First-principles data

With N12, we obtain for a (100) slab of Pt$_{7}$Sn$_{3}$ in C2/m (film thickness 22.8 Å) a density of states within about 0.2 eV of the Fermi level of 0.303 states/eV per atom.

Calculations on the (100) CeFe₂P₂ surface in I4/mmm, no. 139 (7.6 Å thick) with HSE yield a density of states within about 0.2 eV of the Fermi level of 0.570 states/eV per atom.

With HSEsol, we obtain for a (110) slab of Ni$_{5}$Ge in Cmme (film thickness 8.1 Å) a density of states within about 0.2 eV of the Fermi level of 0.265 states/eV per atom, a spin polarisation near the Fermi level of 1.09 % and a largest spin moment on one atom of 0.964 μB.

With BEEF-vdW, we obtain for HfTaMn$_{2}$ in P4/mmm a density of states within about 0.2 eV of the Fermi level of 0.778 states/eV per atom, a mean Fermi velocity of 3.758 10⁵ m/s, a spin polarisation near the Fermi level of -20.01 % and a largest spin moment on one atom of 0.310 μB.